Relaxed structures from a DFT study of interstitial Ti at the 30° Shockley partial in Ge (Fd-3m)

They can include metastable forms and reference structures, such as a clean host or a free molecule. Learned potentials proposed many of the starting structures, and made any amorphous part.

The defect in the dipole's cell (Ge576Ti, net moment 2 μB), relaxed in r2SCAN:
577
Lattice="21.4749 -19.7064 0.976 20.3655 19.7064 -0.8394 0 0 16.0607" pbc="T T T"
Ge 12.51 6.928 -0.277
Ge 12.525 9.406 -0.32
Ge 28.771 10.253 -0.283
Ge 17.224 6.146 -0.161
Ge 26.492 6.963 -0.202
Ge 26.471 9.413 -0.202
Ge 14.861 10.23 -0.201
Ge 14.893 12.699 -0.168
Ge 17.277 3.689 -0.098
Ge 24.186 6.142 -0.143
Ge 19.546 6.961 -0.135
Ge 19.527 9.419 -0.142
Ge 21.847 10.237 -0.142
Ge 21.857 12.695 -0.105
Ge 17.233 13.515 -0.103
Ge 24.171 13.518 -0.138
Ge 24.213 15.974 -0.064
Ge 17.334 15.975 0.01
Ge 19.658 16.811 0.013
Ge 15.197 0.407 0.068
Ge 26.896 -2.866 0.225
Ge 12.934 -0.428 0.151
Ge 12.966 -2.899 0.284
Ge 29.332 -6.946 0.42
Ge 31.678 -3.595 0.44
Ge 10.747 -6.302 0.46
Ge 31.67 -6.091 0.535
Ge 10.74 -3.895 0.459
Ge 8.411 -7.022 0.585
Ge 6.148 -2.894 0.709
Ge 34.053 -2.835 0.904
Ge 6.209 -0.408 0.884
Ge 3.955 0.431 0.984
Ge 41.307 -0.421 1.127
Ge 39.023 0.424 1.191
Ge 4.237 2.889 1.208
Ge 6.605 3.689 1.284
Ge 34.275 -0.384 1.361
Ge 6.649 6.157 1.369
Ge 34.562 3.776 1.506
Ge 34.583 6.213 1.544
Ge 8.998 6.941 1.581
Ge 11.349 10.268 1.647
Ge 32.258 3 1.712
Ge 29.955 7.011 1.665
Ge 29.942 9.45 1.692
Ge 9.603 -0.653 1.795
Ge 11.435 2.811 1.754
Ge 13.756 3.668 1.835
Ge 27.707 3.701 1.833
Ge 13.716 6.131 1.755
Ge 27.664 6.156 1.791
Ge 16.043 6.957 1.833
Ge 16.034 9.42 1.819
Ge 25.313 10.235 1.813
Ge 25.315 12.682 1.846
Ge 18.454 2.865 1.933
Ge 25.413 2.868 1.909
Ge 20.765 3.685 1.933
Ge 20.711 6.141 1.881
Ge 23.024 6.959 1.866
Ge 23.003 9.413 1.86
Ge 18.363 10.236 1.866
Ge 18.382 12.697 1.906
Ge 20.708 13.519 1.917
Ge 23.243 -0.415 2.042
Ge 30.092 -0.393 1.982
Ge 25.541 0.412 1.993
Ge 20.777 15.976 2.007
Ge 23.093 16.809 1.975
Ge 16.282 -0.418 2.129
Ge 11.75 0.384 2.132
Ge 18.58 0.411 2.082
Ge 18.771 -16.81 2.204
Ge 21.092 -15.981 2.18
Ge 21.058 -3.688 2.192
Ge 16.41 -2.873 2.218
Ge 23.37 -2.87 2.185
Ge 21.14 -13.523 2.251
Ge 16.525 -12.683 2.31
Ge 23.466 -12.705 2.265
Ge 16.523 -10.234 2.333
Ge 23.48 -10.244 2.294
Ge 18.834 -9.417 2.291
Ge 25.809 -9.43 2.34
Ge 18.808 -6.963 2.276
Ge 25.796 -6.966 2.314
Ge 14.17 -6.163 2.346
Ge 21.12 -6.144 2.26
Ge 14.121 -3.709 2.289
Ge 28.078 -3.677 2.286
Ge 32.241 0.643 2.345
Ge 28.124 -6.143 2.394
Ge 9.585 -3.009 2.435
Ge 30.402 -2.821 2.362
Ge 30.493 -10.278 2.51
Ge 11.894 -9.457 2.458
Ge 11.88 -7.019 2.481
Ge 32.842 -6.951 2.583
Ge 7.257 -6.216 2.613
Ge 7.283 -3.778 2.661
Ge 35.192 -6.167 2.797
Ge 7.583 0.376 2.806
Ge 35.241 -3.699 2.897
Ge 37.615 -2.896 2.976
Ge 2.841 -0.424 2.986
Ge 0.559 0.42 3.05
Ge 37.899 -0.436 3.188
Ge 35.641 0.402 3.286
Ge 7.803 2.825 3.273
Ge 35.699 2.888 3.458
Ge 10.177 6.082 3.626
Ge 33.427 7.015 3.57
Ge 10.174 3.585 3.687
Ge 31.094 3.888 3.681
Ge 31.09 6.294 3.686
Ge 12.512 6.94 3.731
Ge 12.513 9.426 3.688
Ge 28.789 10.238 3.732
Ge 28.861 2.899 3.84
Ge 26.498 6.983 3.802
Ge 26.475 9.429 3.807
Ge 14.852 10.239 3.812
Ge 14.872 12.711 3.845
Ge 14.95 2.853 3.885
Ge 21.944 2.866 3.947
Ge 17.271 3.681 3.922
Ge 24.246 3.689 3.913
Ge 17.219 6.14 3.858
Ge 24.196 6.145 3.868
Ge 19.542 6.957 3.883
Ge 19.529 9.416 3.874
Ge 21.848 10.236 3.874
Ge 21.865 12.695 3.909
Ge 17.214 13.518 3.915
Ge 24.183 13.517 3.876
Ge 24.24 15.975 3.948
Ge 22.082 0.412 4.046
Ge 28.89 0.427 3.95
Ge 17.269 15.98 4.01
Ge 19.611 16.809 4.021
Ge 19.786 -0.411 4.077
Ge 26.626 -0.41 4.051
Ge 15.073 0.402 4.12
Ge 22.224 -16.814 4.179
Ge 17.636 -15.977 4.234
Ge 24.563 -15.985 4.199
Ge 17.582 -3.694 4.222
Ge 24.537 -3.695 4.217
Ge 19.88 -2.867 4.185
Ge 26.847 -2.861 4.241
Ge 12.766 -0.454 4.231
Ge 17.67 -13.52 4.297
Ge 24.62 -13.524 4.276
Ge 19.986 -12.7 4.268
Ge 26.959 -12.713 4.342
Ge 19.99 -10.242 4.295
Ge 22.309 -9.425 4.297
Ge 15.342 -6.97 4.341
Ge 22.285 -6.967 4.278
Ge 24.605 -6.153 4.302
Ge 17.646 -6.147 4.284
Ge 12.97 -2.901 4.308
Ge 13.066 -10.261 4.433
Ge 26.984 -10.243 4.363
Ge 15.365 -9.419 4.35
Ge 29.328 -6.947 4.432
Ge 31.658 -3.595 4.448
Ge 29.323 -9.431 4.487
Ge 10.7 -6.171 4.486
Ge 31.666 -6.091 4.545
Ge 10.684 -3.708 4.494
Ge 8.409 -7.021 4.602
Ge 6.196 -2.924 4.716
Ge 6.406 -0.456 4.829
Ge 34.048 -2.859 4.891
Ge 4.105 0.41 4.948
Ge 32.301 0.641 4.91
Ge 41.238 -0.425 5.18
Ge 4.258 2.879 5.21
Ge 34.433 -0.429 5.255
Ge 38.955 0.417 5.253
Ge 6.618 3.68 5.279
Ge 6.657 6.15 5.373
Ge 34.585 3.778 5.484
Ge 32.289 2.991 5.587
Ge 34.591 6.215 5.551
Ge 9.002 6.939 5.591
Ge 29.951 7.018 5.733
Ge 29.944 9.455 5.737
Ge 11.341 10.273 5.665
Ge 11.404 2.794 5.784
Ge 27.683 3.741 5.825
Ge 13.702 6.125 5.77
Ge 27.65 6.184 5.805
Ge 16.034 6.953 5.848
Ge 16.028 9.42 5.83
Ge 25.314 10.226 5.833
Ge 30.239 -0.35 5.876
Ge 18.462 2.865 5.946
Ge 25.402 2.877 5.93
Ge 13.738 3.653 5.852
Ge 20.772 3.684 5.947
Ge 20.716 6.14 5.894
Ge 23.028 6.957 5.878
Ge 23.004 9.41 5.874
Ge 18.36 10.234 5.877
Ge 18.382 12.696 5.914
Ge 25.311 12.675 5.87
Ge 20.71 13.519 5.924
Ge 20.769 15.978 6.002
Ge 23.094 16.811 5.972
Ge 16.323 -0.42 6.095
Ge 23.21 -0.412 6.087
Ge 18.61 0.411 6.065
Ge 25.499 0.422 6.053
Ge 18.757 -16.816 6.223
Ge 21.081 -15.982 6.201
Ge 21.037 -3.69 6.204
Ge 16.423 -2.876 6.226
Ge 23.336 -2.868 6.192
Ge 21.132 -13.524 6.269
Ge 16.53 -12.681 6.318
Ge 23.458 -12.702 6.283
Ge 16.524 -10.232 6.347
Ge 23.476 -10.241 6.309
Ge 18.834 -9.417 6.308
Ge 18.805 -6.963 6.295
Ge 25.794 -6.961 6.327
Ge 21.116 -6.146 6.278
Ge 14.133 -3.712 6.311
Ge 28.059 -3.665 6.281
Ge 30.374 -2.785 6.338
Ge 11.574 0.358 6.256
Ge 11.896 -9.461 6.444
Ge 25.806 -9.427 6.357
Ge 11.886 -7.024 6.444
Ge 14.177 -6.165 6.354
Ge 28.123 -6.135 6.402
Ge 30.49 -10.282 6.525
Ge 32.816 -6.944 6.612
Ge 7.251 -6.223 6.636
Ge 9.553 -2.998 6.586
Ge 7.261 -3.787 6.71
Ge 35.171 -6.18 6.828
Ge 35.229 -3.71 6.893
Ge 2.904 -0.421 6.942
Ge 7.395 0.415 6.931
Ge 37.593 -2.887 7.011
Ge 0.618 0.419 7.018
Ge 37.762 -0.417 7.247
Ge 9.531 -0.646 7.26
Ge 35.46 0.441 7.336
Ge 7.766 2.848 7.307
Ge 35.658 2.911 7.479
Ge 10.167 6.087 7.645
Ge 33.434 7.016 7.582
Ge 10.155 3.593 7.709
Ge 31.149 3.702 7.673
Ge 31.142 6.167 7.694
Ge 12.507 6.939 7.746
Ge 12.515 9.422 7.698
Ge 28.772 10.253 7.75
Ge 28.841 2.953 7.823
Ge 26.491 6.967 7.831
Ge 26.472 9.415 7.831
Ge 14.854 10.239 7.826
Ge 29.037 0.529 7.854
Ge 14.965 2.855 7.895
Ge 17.279 3.688 7.933
Ge 24.24 3.69 7.936
Ge 17.225 6.147 7.869
Ge 24.186 6.144 7.888
Ge 19.547 6.961 7.896
Ge 19.528 9.419 7.888
Ge 21.848 10.236 7.888
Ge 14.881 12.712 7.864
Ge 21.857 12.695 7.924
Ge 17.224 13.52 7.924
Ge 24.172 13.516 7.892
Ge 26.749 -0.391 8.028
Ge 21.938 2.863 7.967
Ge 17.292 15.981 8.02
Ge 24.211 15.973 7.962
Ge 19.631 16.812 8.026
Ge 19.74 -0.415 8.107
Ge 15.199 0.406 8.1
Ge 22.037 0.408 8.079
Ge 22.237 -16.816 8.185
Ge 24.574 -15.989 8.203
Ge 17.579 -3.692 8.244
Ge 24.506 -3.686 8.213
Ge 19.879 -2.869 8.21
Ge 26.806 -2.853 8.216
Ge 12.935 -0.428 8.182
Ge 17.617 -15.981 8.251
Ge 17.66 -13.522 8.314
Ge 24.624 -13.529 8.283
Ge 19.978 -12.702 8.285
Ge 19.99 -10.244 8.311
Ge 22.309 -9.425 8.314
Ge 22.29 -6.966 8.294
Ge 17.637 -6.147 8.302
Ge 24.61 -6.147 8.316
Ge 12.97 -2.899 8.316
Ge 26.963 -12.725 8.351
Ge 26.98 -10.254 8.376
Ge 13.051 -10.243 8.449
Ge 15.36 -9.425 8.367
Ge 15.332 -6.975 8.359
Ge 29.314 -6.956 8.443
Ge 31.575 -3.589 8.384
Ge 29.316 -9.439 8.501
Ge 10.748 -6.301 8.492
Ge 10.743 -3.894 8.492
Ge 8.412 -7.022 8.617
Ge 31.634 -6.074 8.573
Ge 6.147 -2.893 8.737
Ge 34.111 -2.859 8.925
Ge 6.207 -0.408 8.912
Ge 3.951 0.43 9.013
Ge 41.3 -0.422 9.153
Ge 39.016 0.425 9.217
Ge 4.235 2.889 9.237
Ge 6.603 3.69 9.314
Ge 34.365 -0.332 9.407
Ge 6.648 6.157 9.399
Ge 34.57 3.759 9.535
Ge 34.581 6.203 9.571
Ge 8.997 6.943 9.611
Ge 32.253 3.008 9.741
Ge 29.957 7.009 9.699
Ge 29.944 9.449 9.725
Ge 11.349 10.274 9.672
Ge 9.602 -0.652 9.826
Ge 11.435 2.813 9.784
Ge 13.713 6.137 9.78
Ge 27.663 6.16 9.827
Ge 16.032 9.424 9.845
Ge 25.314 10.23 9.849
Ge 30.001 -0.365 9.912
Ge 25.412 2.871 9.942
Ge 13.755 3.672 9.862
Ge 27.704 3.707 9.871
Ge 20.712 6.14 9.912
Ge 16.042 6.96 9.861
Ge 23.025 6.958 9.898
Ge 23.003 9.412 9.891
Ge 18.361 10.239 9.893
Ge 18.381 12.701 9.932
Ge 25.315 12.68 9.879
Ge 20.707 13.521 9.942
Ge 25.543 0.415 10.026
Ge 18.457 2.864 9.964
Ge 20.769 3.683 9.965
Ge 20.766 15.98 10.024
Ge 23.085 16.81 9.996
Ge 23.244 -0.415 10.074
Ge 18.584 0.41 10.114
Ge 18.767 -16.809 10.231
Ge 21.09 -15.983 10.208
Ge 21.055 -3.689 10.228
Ge 23.363 -2.869 10.225
Ge 30.106 -2.811 10.232
Ge 16.285 -0.418 10.161
Ge 11.75 0.386 10.163
Ge 21.137 -13.525 10.281
Ge 16.524 -12.688 10.34
Ge 23.462 -12.709 10.295
Ge 23.473 -10.249 10.324
Ge 18.833 -9.419 10.322
Ge 18.808 -6.965 10.307
Ge 25.782 -6.978 10.348
Ge 21.12 -6.145 10.293
Ge 14.126 -3.709 10.321
Ge 27.886 -3.716 10.275
Ge 16.417 -2.874 10.251
Ge 16.522 -10.237 10.363
Ge 25.801 -9.44 10.371
Ge 14.171 -6.164 10.377
Ge 28.113 -6.169 10.426
Ge 32.221 0.639 10.377
Ge 30.494 -10.277 10.539
Ge 11.896 -9.459 10.487
Ge 11.881 -7.02 10.511
Ge 9.584 -3.008 10.465
Ge 32.835 -6.943 10.617
Ge 7.257 -6.216 10.644
Ti 32.411 -2.012 10.642
Ge 7.28 -3.777 10.69
Ge 35.187 -6.155 10.835
Ge 7.581 0.377 10.836
Ge 35.293 -3.686 10.981
Ge 37.646 -2.877 11.023
Ge 2.836 -0.424 11.014
Ge 0.553 0.42 11.08
Ge 37.913 -0.418 11.23
Ge 7.802 2.825 11.303
Ge 35.669 0.449 11.352
Ge 35.714 2.92 11.505
Ge 33.429 7.01 11.599
Ge 10.173 3.586 11.717
Ge 31.091 3.873 11.722
Ge 10.177 6.083 11.655
Ge 31.094 6.285 11.717
Ge 12.517 9.425 11.714
Ge 12.512 6.941 11.758
Ge 26.503 6.971 11.845
Ge 26.477 9.421 11.844
Ge 14.855 10.242 11.841
Ge 28.788 10.237 11.763
Ge 14.949 2.855 11.914
Ge 28.862 2.88 11.873
Ge 17.218 6.141 11.886
Ge 24.198 6.142 11.902
Ge 19.54 6.958 11.912
Ge 19.527 9.418 11.901
Ge 21.846 10.238 11.903
Ge 14.881 12.715 11.875
Ge 21.863 12.697 11.937
Ge 17.222 13.523 11.945
Ge 24.181 13.518 11.905
Ge 28.916 0.406 11.981
Ge 21.947 2.865 11.981
Ge 17.271 3.681 11.951
Ge 24.25 3.686 11.951
Ge 17.301 15.984 12.049
Ge 24.232 15.976 11.973
Ge 19.791 -0.412 12.111
Ge 26.638 -0.408 12.084
Ge 15.073 0.403 12.149
Ge 22.089 0.41 12.082
Ge 19.632 16.812 12.053
Ge 22.222 -16.814 12.208
Ge 24.562 -15.985 12.229
Ge 19.888 -2.868 12.226
Ge 17.651 -15.964 12.267
Ge 17.676 -13.511 12.329
Ge 24.62 -13.524 12.306
Ge 19.99 -12.695 12.299
Ge 19.992 -10.238 12.327
Ge 22.311 -9.424 12.329
Ge 22.286 -6.966 12.311
Ge 24.606 -6.152 12.339
Ge 17.647 -6.148 12.316
Ge 17.588 -3.694 12.258
Ge 24.531 -3.694 12.265
Ge 12.969 -2.901 12.338
Ge 26.839 -2.858 12.309
Ge 12.766 -0.453 12.261
Ge 26.96 -12.714 12.372
Ge 26.986 -10.244 12.393
Ge 15.365 -9.422 12.381
Ge 15.343 -6.972 12.371
Ge 13.067 -10.265 12.463
Ge 29.327 -9.429 12.516
Ge 29.345 -6.944 12.474
Ge 10.699 -6.172 12.516
Ge 10.683 -3.709 12.523
Ge 31.841 -3.688 12.529
Ge 8.407 -7.021 12.633
Ge 31.706 -6.142 12.625
Ge 6.19 -2.923 12.743
Ge 6.403 -0.456 12.858
Ge 4.103 0.41 12.977
Ge 32.312 0.598 12.979
Ge 34.175 -2.886 13.056
Ge 41.244 -0.422 13.217
Ge 4.257 2.88 13.24
Ge 34.484 -0.424 13.321
Ge 38.962 0.425 13.299
Ge 6.617 3.681 13.309
Ge 6.659 6.151 13.403
Ge 34.584 3.783 13.527
Ge 32.291 2.976 13.622
Ge 34.587 6.219 13.587
Ge 9.004 6.941 13.621
Ge 11.361 10.248 13.71
Ge 11.404 2.794 13.814
Ge 13.701 6.125 13.8
Ge 27.659 6.155 13.846
Ge 29.952 7.012 13.763
Ge 29.942 9.451 13.766
Ge 30.253 -0.409 13.919
Ge 13.737 3.654 13.882
Ge 27.701 3.699 13.879
Ge 20.714 6.141 13.924
Ge 16.034 6.952 13.877
Ge 23.026 6.958 13.908
Ge 16.03 9.417 13.859
Ge 23.002 9.411 13.904
Ge 18.361 10.233 13.908
Ge 25.312 10.227 13.864
Ge 18.386 12.695 13.944
Ge 25.309 12.676 13.9
Ge 18.461 2.866 13.976
Ge 25.408 2.868 13.968
Ge 20.771 3.685 13.977
Ge 20.712 13.519 13.956
Ge 20.779 15.977 14.038
Ge 23.1 16.812 14.005
Ge 16.322 -0.42 14.125
Ge 23.22 -0.417 14.123
Ge 18.61 0.412 14.095
Ge 25.512 0.413 14.093
Ge 21.086 -15.979 14.233
Ge 18.763 -16.808 14.261
Ge 21.136 -13.52 14.301
Ge 23.462 -12.699 14.314
Ge 23.481 -10.238 14.34
Ge 18.835 -9.416 14.34
Ge 18.806 -6.963 14.327
Ge 21.118 -6.146 14.312
Ge 14.131 -3.713 14.341
Ge 21.049 -3.69 14.25
Ge 28.127 -3.667 14.321
Ge 16.42 -2.875 14.257
Ge 23.356 -2.871 14.251
Ge 11.573 0.358 14.286
Ge 16.53 -12.681 14.351
Ge 16.524 -10.232 14.379
Ge 25.812 -9.425 14.388
Ge 25.802 -6.96 14.36
Ge 14.176 -6.167 14.384
Ge 28.134 -6.136 14.439
Ge 30.486 -2.844 14.373
Ge 11.895 -9.464 14.474
Ge 11.885 -7.027 14.473
Ge 30.499 -10.279 14.556
Ge 9.549 -2.998 14.614
Ge 32.861 -6.984 14.659
Ge 7.248 -6.222 14.665
Ge 7.256 -3.786 14.738
Ge 35.203 -6.165 14.863
Ge 35.345 -3.699 15.034
Ge 2.909 -0.42 14.974
Ge 7.393 0.414 14.961
Ge 37.669 -2.882 15.068
Ge 0.625 0.422 15.053
Ge 9.53 -0.646 15.289
Ge 37.763 -0.408 15.292
Ge 7.765 2.847 15.337
Ge 35.463 0.467 15.415
Ge 35.665 2.929 15.522
Ge 33.429 7.017 15.616
Ge 10.154 3.591 15.739
Ge 31.155 3.695 15.713
Ge 10.168 6.085 15.676
Ge 31.139 6.16 15.722
Ge 29.069 0.432 15.943
Ge 14.963 2.855 15.925
Ge 28.867 2.883 15.879
Ge 21.938 2.863 15.998
Ge 24.24 3.689 15.967
Ge 19.74 -0.414 16.138
Ge 26.759 -0.413 16.07
Ge 22.038 0.408 16.108
Ge 22.241 -16.813 16.218
Ge 24.578 -15.986 16.234
Ge 19.874 -2.868 16.243
Ge 17.623 -15.973 16.287
Ge 17.664 -13.516 16.347
Ge 24.628 -13.525 16.315
Ge 19.982 -12.698 16.316
Ge 19.994 -10.24 16.343
Ge 22.314 -9.422 16.344
Ge 22.295 -6.963 16.324
Ge 17.635 -6.147 16.333
Ge 24.617 -6.147 16.349
Ge 17.575 -3.691 16.275
Ge 24.567 -3.687 16.264
Ge 26.968 -12.72 16.381
Ge 26.988 -10.248 16.406
Ge 15.358 -9.426 16.398
Ge 15.33 -6.976 16.389
Ge 13.048 -10.243 16.481
Ge 29.326 -9.431 16.531
